Crystal  Symmetry  Case  Theory  Density of states within about 0.4 eV of the Fermi level [states/eV per atom]  Largest spin moment on one atom [μB]
FeCu2  P21/m  on the lattice of FeIr2  PBEsol  1.121  2.804